Computed values

Compound & Space group & Method & Remark & Excess enthalpy over a mechanical mixture of R3c LuWN$_3$ and R3c LuMoN$_3$ [meV atom⁻¹] \\
\hline
Lu$_2$MoWN$_6$ & R3, rhombohedral & vdW-DF-cx & doubtful: it includes the strain energy of another functional's geometry & 2.051 \\